Q: What does PBEsol on rescaled r2SCAN geometries give for the V_W–Br complex in WN (tungsten mononitride) (space group Pm-3m, #221) (Br at W vacancy, 3 W and 7 N neighbours, host N displaced off lattice sites, vacancy formation included, Br from HBr releasing H2, elemental W reference) (remark: not checked against measurements)?
A: The solution energy without ZPE correction is 5.45 eV and the E_sol incl. r2SCAN ZPE is 5.46 eV.

Q: What does PBE0-D3(BJ) on r2SCAN+rVV10 geometries give for one Ar atom in MgSiO3 (amorphous) (lowest-energy site in one cell, centered 2.47 Å from the nearest atom of the pristine glass, shortest contact Ar–O 2.74 Å) (remark: not checked against measurements; a learned potential made the glass; bonds of the glass change)?
A: The E(host + dissolved gas) − E(host) − E(free gas) is 0.42 eV.

Task: estimate the RPBE on r2SCAN geometries result for a substitutional gold impurity at the nitrogen site in hexagonal Ta₅N₆ (space group P6₃/mcm, #193) (remark: not checked against measurements).
Answer: E_sol(Au) vs. bulk Au and N2 4.77 eV

Q: What does optB86b-vdW on r2SCAN geometries give for Cu substituting for Rh (Cu(Rh)) in RhSi (rhodium monosilicide) (space group Pnma, #62) (remark: not checked against measurements)?
A: The solution energy of Cu relative to bulk Cu and bulk Rh is 1.54 eV.

Q: What does optB86b-vdW on r2SCAN geometries give for a Si interstitial (Si(i)) in V2N (divanadium nitride) (space group P-31m, #162) (remark: not checked against measurements)?
A: The solution energy of Si relative to bulk Si is 3.96 eV.

Task: estimate the PBEsol on r2SCAN geometries result for substitutional Bi (Bi(Re)) in Re (rhenium) (space group P63/mmc, #194) (remark: not checked against measurements).
Answer: solution energy of Bi relative to bulk Bi 3.03 eV

Q: What does r2SCAN give for Ar trapped at a vacancy of N in TiAlN2 (space group I41/amd) (Ar next to 3 Al and 3 Ti and 10 N, including the vacancy's formation, Ar taken from Ar gas, removed N referred to the pure element) (remark: not checked against measurements)?
A: The solution energy without ZPE correction is 12.39 eV and the E_sol (with ZPE) is 12.45 eV.

Q: What does r2SCAN+rVV10 on r2SCAN geometries give for lanthanum interstitial in amorphous HfSiO4 (charge +3, Fermi level at the gap centre, ⟨lowest-energy site⟩ averaged over the simulation cells) (remark: not checked against measurements; a learned potential made the glass; the glass settled further in some cells)?
A: The solution energy referenced to bulk La is -5.36 eV and the solution energy referenced to the isolated La atom is -9.57 eV.

Q: What does PBEsol on r2SCAN geometries give for Rh substituting for C (Rh(C)) in TiC (titanium monocarbide) (space group Fm-3m, #225) (element-rich limits at μ_i = μ_i(pure element) or where a vacancy formation energy reaches zero, other compounds neglected) (remark: not checked against measurements)?
A: The solution energy of Rh under Ti-rich conditions, relative to bulk Rh is 4.40 eV and the solution energy of Rh under C-rich conditions, relative to bulk Rh is 5.07 eV.

Task: estimate the PBEsol on r2SCAN geometries result for a Zr interstitial (Zr(i)) in Ta4N5 (tantalum nitride) (space group I4/m, #87) (remark: not checked against measurements; it pushes an atom of Ta off its site).
Answer: solution energy of Zr relative to bulk Zr -1.00 eV

Task: estimate the r2SCAN+rVV10 on rescaled r2SCAN geometries result for Br trapped at a vacancy of Ni in Ni3Al (space group Pm-3m) (Br next to 8 Ni and 4 Al, including the vacancy's formation, Br taken from HBr with release of H2, removed Ni referred to the pure element) (remark: not checked against measurements; run without spin, though r2SCAN would give the crystal moments).
Answer: solution energy without ZPE correction 3.21 eV and E_sol incl. r2SCAN ZPE 3.21 eV

Q: What does RPBE on r2SCAN geometries give for Ti substituting for Al (Ti(Al)) in PtAl2 (platinum dialuminide) (space group Fm-3m, #225) (remark: not checked against measurements)?
A: The solution energy of Ti relative to bulk Ti and bulk Al is 0.46 eV.

Q: What does r2SCAN+rVV10 on r2SCAN geometries give for a single La impurity atom in glassy SiOₓ with x = 1.75 (charge +1, Fermi level at the gap centre, ⟨lowest-energy site⟩ averaged over the simulation cells) (remark: not checked against measurements; the glass is a bond-switching model)?
A: The solution energy referenced to bulk La is -1.09 eV and the solution energy referenced to the isolated La atom is -5.31 eV.

Task: estimate the r2SCAN+rVV10 on r2SCAN geometries result for an excess Y atom dissolved in methylated organosilicate (SiCOH), one –CH3 per Si (charge +1, Fermi level at the gap centre, ⟨lowest-energy site⟩ averaged over the simulation cells) (remark: not checked against measurements; the glass is a bond-switching model).
Answer: solution energy referenced to bulk Y -0.91 eV and solution energy referenced to the isolated Y atom -5.24 eV

Task: estimate the r2SCAN+rVV10 on r2SCAN geometries result for an extra W atom in amorphous Ga2O3 (charge +5, Fermi level at mid-gap, mean over cells' lowest sites) (remark: not checked against measurements; a learned potential made the glass; charge or spin leaves the guest in some cells).
Answer: solution energy referenced to bulk W -2.69 eV and solution energy referenced to the isolated W atom -11.04 eV

Task: estimate the r2SCAN result for the V_Al–B complex in NbAl3 (niobium trialuminide) (space group I4/mmm, #139) (most favorable of the nonequivalent Al sites, B surrounded by 4 Nb and 8 Al, counting the cost of creating the vacancy, B supplied by B2H6 with H2 evolution, Al chemical potential from its elemental phase) (remark: not checked against measurements).
Answer: solution energy without ZPE correction 2.07 eV and E_sol (with ZPE) 1.67 eV

Q: What does PBEsol on r2SCAN geometries give for Mg substituting for Ta (Mg(Ta)) in TaC (tantalum monocarbide) (space group Fm-3m, #225) (remark: not checked against measurements)?
A: The solution energy of Mg relative to bulk Mg and bulk Ta is 1.60 eV.

Q: What does r2SCAN give for Ar trapped at a vacancy in Ta (space group Im-3m) (Ar next to 9 Ta, including the vacancy's formation, Ar taken from Ar gas) (remark: not checked against measurements)?
A: The solution energy without ZPE correction is 7.28 eV and the E_sol (with ZPE) is 7.31 eV.

Q: What does optB86b-vdW on r2SCAN geometries give for Ir substituting for Si (Ir(Si)) in Ti3SiC2 (titanium silicocarbide) (space group P63/mmc, #194) (remark: not checked against measurements)?
A: The solution energy of Ir relative to bulk Ir and bulk Si is 0.65 eV.

Q: What does RPBE on r2SCAN geometries give for substitutional Ir (Ir(Ru)) in Ru (ruthenium metal) (space group P63/mmc, #194) (remark: not checked against measurements)?
A: The solution energy of Ir relative to bulk Ir is -0.25 eV.

Task: estimate the PBEsol on r2SCAN geometries result for Pd substituting for C (Pd(C)) in MoC (molybdenum monocarbide) (space group P-6m2, #187) (element-rich limits at μ_i = μ_i(pure element) or where a vacancy formation energy reaches zero, other compounds neglected) (remark: not checked against measurements).
Answer: solution energy of Pd under Mo-rich conditions, relative to bulk Pd 6.47 eV and solution energy of Pd under C-rich conditions, relative to bulk Pd 6.92 eV

Task: estimate the PBEsol on r2SCAN geometries result for substitutional Y (Y(Mo)) in Mo (molybdenum) (space group Im-3m, #229) (remark: not checked against measurements).
Answer: solution energy of Y relative to bulk Y 1.39 eV

Q: What does r2SCAN+rVV10 on r2SCAN geometries give for ruthenium interstitial in amorphous Y2O3 (charge +1, Fermi level at the gap centre, ⟨lowest-energy site⟩ averaged over the simulation cells) (remark: not checked against measurements; a learned potential made the glass; the glass settled further in some cells)?
A: The solution energy referenced to bulk Ru is 2.62 eV and the solution energy referenced to the isolated Ru atom is -4.05 eV.

Q: What does r2SCAN give for Os on Si's site in TiSi2 (space group Cmcm) (the lowest of the inequivalent sites, rich limits set by the pure elements or spontaneous vacancies, ignoring other compounds) (remark: not checked against measurements)?
A: The solution energy of Os under Ti-rich conditions, relative to bulk Os is -0.20 eV and the solution energy of Os under Si-rich conditions, relative to bulk Os is 0.51 eV.

Task: estimate the optB86b-vdW on r2SCAN geometries result for Au on C's site in WC (space group P-6m2) (rich limits set by the pure elements or spontaneous vacancies, ignoring other compounds) (remark: not checked against measurements).
Answer: solution energy of Au under W-rich conditions, relative to bulk Au 9.18 eV and solution energy of Au under C-rich conditions, relative to bulk Au 9.67 eV

Q: What does PBEsol on r2SCAN geometries give for densified glassy SiO2 with a single Rh interstitial (charge -1, Fermi level at the gap centre, ⟨lowest-energy site⟩ averaged over the simulation cells) (remark: not checked against measurements; the glass is a bond-switching model)?
A: The solution energy referenced to bulk Rh is 5.16 eV and the solution energy referenced to the isolated Rh atom is -1.51 eV.

Q: What does r2SCAN+rVV10 on rescaled r2SCAN geometries give for H trapped at a vacancy of Co in CoSi2 (space group Fm-3m) (H next to 2 Si, including the vacancy's formation, H taken from H2 gas, removed Co referred to the pure element) (remark: not checked against measurements)?
A: The solution energy without ZPE correction is 2.58 eV and the E_sol incl. r2SCAN ZPE is 2.61 eV.

Q: What does r2SCAN give for La substituting for Mo (La(Mo)) in Mo3Si (trimolybdenum silicide) (space group Pm-3n, #223) (element-rich limits at μ_i = μ_i(pure element) or where a vacancy formation energy reaches zero, other compounds neglected) (remark: not checked against measurements)?
A: The solution energy of La under Mo-rich conditions, relative to bulk La is 3.96 eV and the solution energy of La under Si-rich conditions, relative to bulk La is 3.52 eV.

Task: estimate the r2SCAN result for Ag substituting for Ta (Ag(Ta)) in Ta2AlC (tantalum aluminum carbide) (space group P63/mmc, #194) (remark: not checked against measurements).
Answer: solution energy of Ag relative to bulk Ag and bulk Ta 3.16 eV

Q: What does HSE06 on r2SCAN geometries give for tungsten interstitial in amorphous HfO2 (charge +6, Fermi level at the gap centre, ⟨lowest-energy site⟩ averaged over the simulation cells) (remark: not checked against measurements; a learned potential made the glass)?
A: The solution energy referenced to the isolated W atom is -6.77 eV.

Q: What does PBEsol on r2SCAN geometries give for Bi on Ni's site in NiAl (space group Pm-3m) (rich limits set by the pure elements or spontaneous vacancies, ignoring other compounds) (remark: not checked against measurements; may not be converged with the cell's size)?
A: The solution energy of Bi under Ni-rich conditions, relative to bulk Bi is 5.22 eV and the solution energy of Bi under Al-rich conditions, relative to bulk Bi is 4.10 eV.

Q: What does r2SCAN give for Cl trapped at a vacancy of Si in IrSi (space group Pnma) (Cl next to 6 Ir and 2 Si, including the vacancy's formation, Cl taken from HCl with release of H2, removed Si referred to the pure element) (remark: not checked against measurements)?
A: The solution energy without ZPE correction is 4.71 eV and the E_sol (with ZPE) is 4.70 eV.